Computed values

At the r²SCAN level, Ru$_2$TiO$_6$ (No. 65) shows a calculated density of 6.07 g/cc, an E$_{compound}$ − E$_{competing}$ phases of 31 meV atom⁻¹, a cohesive energy per atom of 5.69 eV per atom and a DOS at the Fermi level of 0.30 per eV per atom. According to r2SCAN+rVV10, VLa$_2$Te$_5$ (No. 55) has a formation energy per atom of -1.30 eV per atom.